{"compound": "Co5AgCu2", "space_group": "Pm", "system": "biaxial ε∥ = -0.8%, (100) plane", "method": "GGA-PBE", "net magnetic moment [μB/atom]": 1.04}
{"compound": "MoNbN2", "space_group": "P4/mmm", "system": "in the unit cell of ZrNbN2", "method": "rev-vdW-DF2", "net magnetic moment [μB/atom]": 0.00}
{"compound": "Mn2Ir4HgGe", "space_group": "R-3m", "system": "+1.5% biaxial strain in the (0001) plane", "method": "GGA-PBE", "net magnetic moment [μB/atom]": 1.02}
{"compound": "Fe2Co7Pd", "space_group": "P3m1", "method": "r²SCAN", "net magnetic moment [μB/atom]": 1.85}
{"compound": "Fe3PtNi2", "space_group": "C2/m", "system": "biaxial ε∥ = +3%, (001) plane", "method": "GGA-PBE", "net magnetic moment [μB/atom]": 1.64}
{"compound": "Sr2VSnS6", "space_group": "P-3m1", "method": "GGA-PBE", "net magnetic moment [μB/atom]": 0.10}
{"compound": "ZrTa2Mn3Si6", "space_group": "Immm", "method": "GGA-PBE", "net magnetic moment [μB/atom]": 0.29}
{"compound": "FeB2", "space_group": "P6/mmm", "system": "uniaxial [0001] strain of +2.4%, laterally clamped", "method": "GGA-PBEsol", "net magnetic moment [μB/atom]": 0.22}